Q: What does HSE06 give for a substitutional yttrium impurity at the hafnium site adjacent to an interstitial hydrogen atom (Y_Hf–Hᵢ) in tetragonal HfSiO₄ (hafnium(IV) silicate) in I4₁/amd (energetically preferred configuration in each charge state) (remark: the supercell may bias an open shell's anisotropy; not checked against measurements)?
A: The change in formation energy at a hydrostatic volume change of -1.5% (charge +1, Fermi level at the valence band top) is 228 meV, the change in formation energy at a hydrostatic volume change of +1.5% (charge +1, Fermi level at the valence band top) is -226 meV, the change in formation energy at -2% biaxial strain in the (001) plane (charge +1, Fermi level at the valence band top) is 396 meV, the change in formation energy at +2% biaxial strain in the (001) plane (charge +1, Fermi level at the valence band top) is -381 meV, the change in formation energy at -1% strain under uniaxial stress along [100] in the most favourable orientation (charge +1, Fermi level at the valence band top) is 67 meV and the change in formation energy at +1% strain under uniaxial stress along [100] in the most favourable orientation (charge +1, Fermi level at the valence band top) is -114 meV.

Q: What does HSE06 give for a substitutional nitrogen impurity at the oxygen site adjacent to a substitutional zirconium impurity at the indium site (N_O–Zr_In) in bixbyite diindium trioxide (energetically preferred configuration in each charge state) (remark: not checked against measurements)?
A: The change in formation energy at a hydrostatic volume change of -1.5% (charge 0) is 17 meV, the change in formation energy at a hydrostatic volume change of +1.5% (charge 0) is -15 meV, the change in formation energy at -2% biaxial strain in the (001) plane in the most favourable orientation (charge 0) is 6 meV, the change in formation energy at +2% biaxial strain in the (001) plane in the most favourable orientation (charge 0) is -44 meV, the change in formation energy at -1% strain under uniaxial stress along [110] in the most favourable orientation (charge 0) is -1 meV and the change in formation energy at +1% strain under uniaxial stress along [110] in the most favourable orientation (charge 0) is -14 meV.

Q: What does HSE06 give for a substitutional magnesium impurity at the aluminum site adjacent to a substitutional titanium impurity at the aluminum site (Mg_Al–Ti_Al) in wurtzite aluminium nitride in P6₃mc (energetically preferred configuration in each charge state) (remark: not checked against measurements)?
A: The change in formation energy at a hydrostatic volume change of -1.5% (charge +1, Fermi level at the valence band top) is 158 meV, the change in formation energy at a hydrostatic volume change of +1.5% (charge +1, Fermi level at the valence band top) is -156 meV, the change in formation energy at -2% biaxial strain in the (001) plane (charge +1, Fermi level at the valence band top) is 313 meV, the change in formation energy at +2% biaxial strain in the (001) plane (charge +1, Fermi level at the valence band top) is -326 meV, the change in formation energy at -1% strain under uniaxial stress along [100] in the most favourable orientation (charge +1, Fermi level at the valence band top) is 50 meV and the change in formation energy at +1% strain under uniaxial stress along [100] in the most favourable orientation (charge +1, Fermi level at the valence band top) is -58 meV.

Task: estimate the HSE06 result for Si on C's site next to interstitial N in 4H-SiC in P63mc (in its lowest form at each charge) (remark: the pair may not be bound; not checked against measurements).
Answer: change in formation energy at a hydrostatic volume change of -1.5% (charge -1, Fermi level at the valence band top) 568 meV, change in formation energy at a hydrostatic volume change of +1.5% (charge -1, Fermi level at the valence band top) -554 meV, change in formation energy at -2% biaxial strain in the (001) plane (charge -1, Fermi level at the valence band top) 1404 meV, change in formation energy at +2% biaxial strain in the (001) plane (charge -1, Fermi level at the valence band top) -1547 meV, change in formation energy at -1% strain under uniaxial stress along [100] in the most favourable orientation (charge -1, Fermi level at the valence band top) 148 meV and change in formation energy at +1% strain under uniaxial stress along [100] in the most favourable orientation (charge -1, Fermi level at the valence band top) -411 meV

Task: estimate the HSE06 result for a substitutional zinc impurity at the gallium site adjacent to a nitrogen monovacancy (Zn_Ga–V_N) in α-gallium mononitride (energetically preferred configuration in each charge state) (remark: not checked against measurements).
Answer: change in formation energy at a hydrostatic volume change of -1.5% (charge +2, Fermi level at the valence band top) 200 meV, change in formation energy at a hydrostatic volume change of +1.5% (charge +2, Fermi level at the valence band top) -204 meV, change in formation energy at -2% biaxial strain in the (001) plane (charge +2, Fermi level at the valence band top) 498 meV, change in formation energy at +2% biaxial strain in the (001) plane (charge +2, Fermi level at the valence band top) -314 meV, change in formation energy at -1% strain under uniaxial stress along [100] in the most favourable orientation (charge +2, Fermi level at the valence band top) 157 meV and change in formation energy at +1% strain under uniaxial stress along [100] in the most favourable orientation (charge +2, Fermi level at the valence band top) -38 meV

Task: estimate the HSE06 result for a substitutional germanium impurity at the aluminum site adjacent to a substitutional germanium impurity at the aluminum site (Ge_Al–Ge_Al) in sapphire (aluminum(III) oxide) (energetically preferred configuration in each charge state) (remark: not checked against measurements).
Answer: change in formation energy at a hydrostatic volume change of -1.5% (charge 0) 315 meV, change in formation energy at a hydrostatic volume change of +1.5% (charge 0) -308 meV, change in formation energy at -2% biaxial strain in the (001) plane (charge 0) 760 meV, change in formation energy at +2% biaxial strain in the (001) plane (charge 0) -768 meV, change in formation energy at -1% strain under uniaxial stress along [100] in the most favourable orientation (charge 0) 132 meV and change in formation energy at +1% strain under uniaxial stress along [100] in the most favourable orientation (charge 0) -140 meV

Q: What does HSE06 give for a substitutional carbon impurity at the phosphorus site adjacent to a substitutional carbon impurity at the phosphorus site (C_P–C_P) in cubic indium monophosphide in F4̄3m (energetically preferred configuration in each charge state) (remark: the pair may not be bound)?
A: The change in formation energy at a hydrostatic volume change of -1.5% (charge -2, Fermi level at the valence band top) is -289 meV, the change in formation energy at a hydrostatic volume change of +1.5% (charge -2, Fermi level at the valence band top) is 274 meV, the change in formation energy at -2% biaxial strain in the (001) plane in the most favourable orientation (charge -2, Fermi level at the valence band top) is -528 meV, the change in formation energy at +2% biaxial strain in the (001) plane in the most favourable orientation (charge -2, Fermi level at the valence band top) is 77 meV, the change in formation energy at -1% strain under uniaxial stress along [110] in the most favourable orientation (charge -2, Fermi level at the valence band top) is -204 meV and the change in formation energy at +1% strain under uniaxial stress along [110] in the most favourable orientation (charge -2, Fermi level at the valence band top) is 18 meV.

Task: estimate the HSE06 result for a substitutional chlorine impurity at the sulfur site adjacent to a sulfur monovacancy (Cl_S–V_S) in zinc-blende ZnS (energetically preferred configuration in each charge state) (remark: the pair may not be bound; not checked against measurements).
Answer: change in formation energy at a hydrostatic volume change of -1.5% (charge +3, Fermi level at the valence band top) 240 meV, change in formation energy at a hydrostatic volume change of +1.5% (charge +3, Fermi level at the valence band top) -243 meV, change in formation energy at -2% biaxial strain in the (001) plane in the most favourable orientation (charge +3, Fermi level at the valence band top) 399 meV, change in formation energy at +2% biaxial strain in the (001) plane in the most favourable orientation (charge +3, Fermi level at the valence band top) -10 meV, change in formation energy at -1% strain under uniaxial stress along [110] in the most favourable orientation (charge +3, Fermi level at the valence band top) 186 meV and change in formation energy at +1% strain under uniaxial stress along [110] in the most favourable orientation (charge +3, Fermi level at the valence band top) 1 meV

Task: estimate the HSE06 result for a substitutional vanadium impurity at the zirconium site in m-zirconium(IV) oxide (energetically preferred configuration in each charge state) (remark: not checked against measurements).
Answer: change in formation energy at a hydrostatic volume change of -1.5% (charge +1, Fermi level at the valence band top) -66 meV, change in formation energy at a hydrostatic volume change of +1.5% (charge +1, Fermi level at the valence band top) 35 meV, change in formation energy at -2% biaxial strain in the (001) plane (charge +1, Fermi level at the valence band top) -539 meV, change in formation energy at +2% biaxial strain in the (001) plane (charge +1, Fermi level at the valence band top) 291 meV, change in formation energy at -1% strain under uniaxial stress along [100] (charge +1, Fermi level at the valence band top) -67 meV and change in formation energy at +1% strain under uniaxial stress along [100] (charge +1, Fermi level at the valence band top) 63 meV

Q: What does HSE06 give for Cd on Ga's site in beta-Ga2O3 in C2/m (in its lowest form at each charge) (remark: not checked against measurements)?
A: The change in formation energy at a hydrostatic volume change of -1.5% (charge -1, Fermi level at the valence band top) is 199 meV, the change in formation energy at a hydrostatic volume change of +1.5% (charge -1, Fermi level at the valence band top) is -197 meV, the change in formation energy at -2% biaxial strain in the (001) plane (charge -1, Fermi level at the valence band top) is 398 meV, the change in formation energy at +2% biaxial strain in the (001) plane (charge -1, Fermi level at the valence band top) is -523 meV, the change in formation energy at -1% strain under uniaxial stress along [100] (charge -1, Fermi level at the valence band top) is 44 meV and the change in formation energy at +1% strain under uniaxial stress along [100] (charge -1, Fermi level at the valence band top) is -47 meV.

Task: estimate the HSE06 result for a substitutional tantalum impurity at the hafnium site adjacent to an interstitial hydrogen atom (Ta_Hf–Hᵢ) in ferroelectric orthorhombic hafnium(IV) oxide (energetically preferred configuration in each charge state) (remark: the pair may not be bound; not checked against measurements).
Answer: change in formation energy at a hydrostatic volume change of -1.5% (charge +2, Fermi level at the valence band top) -31 meV, change in formation energy at a hydrostatic volume change of +1.5% (charge +2, Fermi level at the valence band top) 12 meV, change in formation energy at -2% biaxial strain in the (001) plane (charge +2, Fermi level at the valence band top) -18 meV, change in formation energy at +2% biaxial strain in the (001) plane (charge +2, Fermi level at the valence band top) -32 meV, change in formation energy at -1% strain under uniaxial stress along [100] (charge +2, Fermi level at the valence band top) 45 meV and change in formation energy at +1% strain under uniaxial stress along [100] (charge +2, Fermi level at the valence band top) -50 meV

Task: estimate the HSE06 result for a substitutional iron impurity at the yttrium site (Fe_Y) in C-type yttrium sesquioxide (energetically preferred configuration in each charge state) (remark: the supercell may bias an open shell's anisotropy; not checked against measurements).
Answer: change in formation energy at a hydrostatic volume change of -1.5% (charge 0) -168 meV, change in formation energy at a hydrostatic volume change of +1.5% (charge 0) 160 meV, change in formation energy at -2% biaxial strain in the (001) plane in the most favourable orientation (charge 0) -235 meV, change in formation energy at +2% biaxial strain in the (001) plane in the most favourable orientation (charge 0) 209 meV, change in formation energy at -1% strain under uniaxial stress along [110] in the most favourable orientation (charge 0) -61 meV and change in formation energy at +1% strain under uniaxial stress along [110] in the most favourable orientation (charge 0) 29 meV